DFT results

Crystal; Space group; Case; Theory; Result
In2TeS (100); #31; d_slab = 4.2 Å; rev-vdW-DF2; EA 4.5 eV
gallium aluminum antimonide Ga2AlSb3; #8; Sb-site Te (site 3 of 6), x_Te = 16.7%; r2SCAN meta-GGA; "calculated largest gap near EF 0.499 eV; calculated gap between the highest occupied and lowest unoccupied levels 0.000 eV"